Mg1 N3 Sb1 Zn1 [Cm], 2:2 superlattice; PET-OMat-S (machine-learned potential); volume: 13.7 Å³/atom
Co1 Mn1 Ni1 Pd1 [R3m], 1:1 superlattice; r2SCAN (remark: doubtful); E_form: 0.00 eV atom⁻¹
Hg4SeTe3 [P3m1]; Stillinger-Weber (force field); volume: 32.2 Å³/atom
Zn2SiGeP2Sb2 [P1], 2 + 2 superlattice; HSE06; volume: 23.4 Å³/atom